Computed values

r2SCAN ΔSCF on r2SCAN+rVV10 geometries predicts that a surface Rh atom (bonded to 9 Rh, and to Cl and Si of the adsorbate; 0.1 Å above the adsorbate-free surface's top heavy atom) beside intact adsorbed SiCl2 on clean Rh(111) surface (adsorbed at an areal density of 1.01/nm²) (remark: its lab check passed, but had no case like this; at best metastable, as a reacted form is lower) has a core-level Rh 3d5/2 binding energy (from the Fermi level, calibrated to one measured line) of 306.93 eV, a core-level Rh 3d5/2 binding-energy shift (relative to the substrate's own line) of -0.28 eV, an initial-state part of the Rh 3d5/2 shift (relative to the substrate's own line) of -0.36 eV and a final-state (screening) part of the Rh 3d5/2 shift (relative to the substrate's own line) of 0.08 eV.